the reaction Si(CH3)(OH)* → CH3* + SiOH* on Ru(0001)
functional: optB88-vdW//rev-vdW-DF2
remark: not checked against measurements
reaction energy (each species adsorbed separately): -0.17 eV

elementary step C2H5* + O* → C2H4* + OH* on Mo(110)
functional: optB88-vdW//rev-vdW-DF2
remark: not checked against measurements
reaction energy (each species adsorbed separately): 0.61 eV